formula, symmetry, case, functional, result
(100) RhCu5 surface, "Cmmm, #65", 5.5 Å film, DFT-r2SCAN, surface energy γ 1.93 J m⁻²
PrGeSi, Imma, -, PET-OMat-S (machine-learned potential), enthalpy of formation -0.60 eV/atom